Computed values

rev-vdW-DF2 run on C6H5NH2 adsorbed on bare Pd(111), molecular adsorption, coverage 0.95 nm⁻² finished: length of the shortest adsorbate-to-surface C-Pd bond = 2.19 Å